We ran PBEsol on SrLaAu3 (001) (space group Cmcm) (9.1 Å film) and found that its work function is 3.3 eV. We ran WC on the W(Ta) defect in TaVO5 (space group P4/n) (1 in 4) (remark: doubtful) and found that its net spin moment of the cell is 0.099 μB and its largest spin moment on one atom is 0.022 μB. When the (001) surface of Sc2SbSe (space group Pnma) (6.7 Å film) is calculated with PBEsol, the density of states within about 0.2 eV of the Fermi level is 1.124 states/eV per atom. We ran optB86b-vdW on PtNi12Sb3 (space group P4/mmm) (remark: doubtful: it includes the strain energy of another functional's geometry) and found that its energy of formation is -0.1 eV/atom. When YbPt2B (11-20) (space group P6222) (8.9 Å film) is calculated with v2-sregTM, the work function is 4.0 eV. When FeRu2B3 (space group R32) is calculated with PET-OMat-S (machine-learned potential), the shear modulus (Hill average) is 167.1 GPa, the Young's modulus (Hill average) is 420.9 GPa, the highest zone-centre vibration of the computed cell is 635.1 cm⁻¹, the energy of mixing from RuB and FeB in the P-6m2 structure is 37.71 meV/atom, the Poisson's ratio (Hill average) is 0.259 and the longitudinal speed of sound in a polycrystal is 7.813 km/s. When the neutral V(Ga) defect (4-fold site) in ScPt2Ga7 (space group I4/mmm) (30-atom cell) is calculated with r2SCAN+SOC, the density of states within about 0.4 eV of the Fermi level is 0.316 states/eV per atom. When BaCuAs (100) (space group I41md) (8.8 Å film) is calculated with PBEsol, the surface energy is 0.9 J/m2.